| Crystal | Symmetry | Functional | Volume [Å³ per atom] |
|---|---|---|---|
| Fe(OH)$_{3}$ | R-3 | HSE | 7.8 |
| RaLaCuSe3 | Cmcm | r²SCAN | 29.0 |